Simulation summary

Compound, Space group, Theory, Result
monoclinic Au6In2BiSb3, Pm, DFT (r2SCAN), mean distance from Bi to its 6 nearest neighbours 3.002 Å; mean distance from Sb to its 6 nearest neighbours 2.902 Å
orthorhombic ordered BiSbSe0.5Te2.5, Imm2, DFT (r2SCAN), mean distance from Bi to its 6 nearest neighbours 3.155 Å
Sc6BiSb2Se3, C2/m, DFT (r2SCAN), mean distance from Bi to its 6 nearest neighbours 2.947 Å; mean distance from Sb to its 6 nearest neighbours 2.898 Å
monoclinic Bi2Sb2Ga2Te9, C2/m, rev-vdW-DF2, mean distance from Bi to its 6 nearest neighbours 3.147 Å
monoclinic GeBiSbTe4, P21/m, r2SCAN+rVV10, mean distance from Bi to its 6 nearest neighbours 3.144 Å; mean distance from Sb to its 6 nearest neighbours 3.106 Å
Sc8BiSbTe6, Fmm2, DFT (r2SCAN), mean distance from Bi to its 6 nearest neighbours 2.976 Å
monoclinic Ca4BiSb3O14, C2/m, hybrid DFT (HSE06), mean distance from Bi to its 6 nearest neighbours 2.057 Å; mean distance from Sb to its 6 nearest neighbours 1.980 Å
Sc5Bi3SbTe, Cm, DFT (r2SCAN), mean distance from Bi to its 6 nearest neighbours 2.987 Å; mean distance from Sb to its 6 nearest neighbours 2.949 Å
monoclinic Ca4Bi3SbO14, C2/m, hybrid DFT (HSE06), mean distance from Bi to its 6 nearest neighbours 2.074 Å; mean distance from Sb to its 6 nearest neighbours 1.988 Å
monoclinic ordered La3Sb0.5As1.5Bi, C2, DFT (PBEsol), mean distance from Bi to its 6 nearest neighbours 3.223 Å; mean distance from As to its 6 nearest neighbours 3.104 Å
monoclinic La6SbBiAs4, C2, DFT (PBEsol), mean distance from Bi to its 6 nearest neighbours 3.206 Å; mean distance from As to its 6 nearest neighbours 3.088 Å
AuBiSbF12, P1, r2SCAN+D3(BJ), mean distance from Bi to its 6 nearest neighbours 2.049 Å
monoclinic barium bismuthate, C2/m, DFT (r2SCAN), mean distance from Bi to its 6 nearest neighbours 2.216 Å